Ba3Sc4O9 in R-3 was studied in r2SCAN, where its formation energy per atom equals -3.53 eV per atom. Within r2SCAN+rVV10, KFeBr4 in I41/a is found to have a formation energy per atom of -1.15 eV per atom. Within r2SCAN, hexagonal V$_2$TeI$_2$ in P6$_3$/mmc, #194 is found to have a formation energy per atom of -0.77 eV per atom. monoclinic Bi$_2$O$_3$ in C2/c, #15 was studied in r2SCAN+rVV10, where its formation energy per atom equals -1.30 eV per atom. Experiment gives Bi2O3 (P21/c) a formation enthalpy of -573.9 kJ/mol. Within r2SCAN, tetragonal ZrF$_4$ in I4/mmm, #139 is found to have a formation energy per atom of -3.92 eV per atom. Experimentally, ZrF4 (C2/c) has a formation enthalpy of -1911 kJ/mol (298 K, fluorine bomb calorimetry). D019 Mg$_{0.25}$Cd$_{0.75}$ in P6$_3$/mmc, #194 was studied in r2SCAN, where its formation energy per atom equals -0.06 eV per atom. As measured, MgCd3 (P63/mmc) has a formation enthalpy of -20.8 kJ/mol for MgCd3 (298 K). Within r2SCAN+rVV10, orthorhombic AgScSe$_2$ in Pnma, #62 is found to have a formation energy per atom of -1.26 eV per atom. Cs2Pb2S3 in C2 was studied in r2SCAN, where its formation energy per atom equals -0.91 eV per atom. Within r2SCAN, orthorhombic RbTaB$_2$O$_6$ in Pmn2$_1$, #31 is found to have a formation energy per atom of -2.78 eV per atom. orthorhombic VFe$_4$B$_8$ in Immm, #71 was studied in r2SCAN, where its formation energy per atom equals -0.25 eV per atom. Within r2SCAN, Al3Sn7 in C2/m is found to have a formation energy per atom of 0.07 eV per atom. MgTa2Rh4Ir4 in P4/mmm was studied in PBE, where its formation energy per atom equals -0.38 eV per atom.